DFT results

At the LAK ΔSCF on r²SCAN geometries level, an O atom (neighbours Ga at 1.81 Å (which has 4 O), Zn at 1.89 Å (3 O), Zn at 1.97 Å (4 O); 2.97 Å from the defect) at an O vacancy holding one H (charge +1; as H on metal; the missing O was bonded to 2 Ga and 2 Zn; nearest metals Zn at 1.6 Å, Zn at 2.2 Å, Ga at 2.3 Å, Ga at 2.6 Å and Ga at 3.5 Å) in a-InGaZnO4 obtained at a quenching rate of 3 K ps⁻¹ (remark: not checked against measurements; a learned potential made the glass; without the cell's charged background, about 0.2 eV higher per unit of positive charge) shows an O 1s XPS binding energy shift vs. the mean over O atoms in the defect-free film of -0.57 eV.